[LDA] TaMnNi5Rh (space group Pmmm): magnetic moment = 0.50 μB/atom
[HSE06+D3(BJ)] VMoS3Se (space group Cm, no. 8): magnetic moment = 0.17 μB/atom